Computed values

| Formula | Symmetry | System | Functional | Result |
|---|---|---|---|---|
| NiCdO2 | R-3m, #166 | - | r2SCAN | mass density 7.71 g/cm3; signed distance to the hull of all other phases (positive above) 75 meV per atom; cohesion energy 3.99 eV/atom |
| Ir3BSb | P-1, #2 | - | r2SCAN+rVV10 | mass density 15.15 g/cm3; signed distance to the hull of all other phases (positive above) 115 meV per atom; cohesion energy 6.51 eV/atom; total density of states (TDOS) at EF 0.46 per eV per atom |
| VNbO5 | P42/m, #84 | - | r2SCAN | mass density 4.39 g/cm3; signed distance to the hull of all other phases (positive above) 171 meV per atom; cohesion energy 6.16 eV/atom |
| Ca4BaTe5 | R-3m, #166 | - | r2SCAN+rVV10 | mass density 4.55 g/cm3; signed distance to the hull of all other phases (positive above) 19 meV per atom; cohesion energy 4.29 eV/atom |
| Zn3Ba3N4 | Pmmn, #59 | - | r2SCAN | mass density 5.51 g/cm3; signed distance to the hull of all other phases (positive above) 78 meV per atom; cohesion energy 3.43 eV/atom; total density of states (TDOS) at EF 0.21 per eV per atom |
| PdNiBa2O5 | Cmmm, #65 | - | r2SCAN+U | mass density 6.73 g/cm3; signed distance to the hull of all other phases (positive above) 162 meV per atom; total density of states (TDOS) at EF 0.31 per eV per atom |
| GaZr3N5 | C2/m | no spin | r2SCAN | mass density 5.87 g/cm3; cohesion energy 6.38 eV/atom |
| ZrWMoO7 | P-1 | - | r2SCAN+rVV10 | mass density 6.76 g/cm3; signed distance to the hull of all other phases (positive above) 36 meV per atom; cohesion energy 6.72 eV/atom |
| FeScGeSe5 | R3m | - | r2SCAN+rVV10 | mass density 5.37 g/cm3; signed distance to the hull of all other phases (positive above) 143 meV per atom; cohesion energy 4.04 eV/atom; total density of states (TDOS) at EF 0.37 per eV per atom |
| Ru2SrS5 | P21, #4 | - | r2SCAN | mass density 4.82 g/cm3; signed distance to the hull of all other phases (positive above) 255 meV per atom; cohesion energy 4.53 eV/atom |
| TaSr2P2 | P42/mnm, #136 | - | r2SCAN | mass density 5.14 g/cm3; signed distance to the hull of all other phases (positive above) 249 meV per atom; cohesion energy 4.55 eV/atom; total density of states (TDOS) at EF 0.29 per eV per atom |
| SnZnSiO5 | P21/c, #14 | - | r2SCAN+rVV10 | mass density 4.92 g/cm3; signed distance to the hull of all other phases (positive above) 50 meV per atom; cohesion energy 5.28 eV/atom |
| SnBa2O3 | P21/c, #14 | - | r2SCAN | mass density 5.80 g/cm3; signed distance to the hull of all other phases (positive above) 39 meV per atom; cohesion energy 5.05 eV/atom |
| Ag3B7O13Br | F-43c, #219 | - | r2SCAN | mass density 4.82 g/cm3; signed distance to the hull of all other phases (positive above) 14 meV per atom; cohesion energy 5.69 eV/atom |
| BiZnNa | Pnma, #62 | - | r2SCAN+rVV10 | mass density 6.61 g/cm3; signed distance to the hull of all other phases (positive above) 11 meV per atom; cohesion energy 2.05 eV/atom; total density of states (TDOS) at EF 0.00 per eV per atom |
| O12Al12F48 | P-1, #2 | - | r2SCAN+rVV10 | mass density 2.82 g/cm3; signed distance to the hull of all other phases (positive above) 12 meV per atom; cohesion energy 4.32 eV/atom |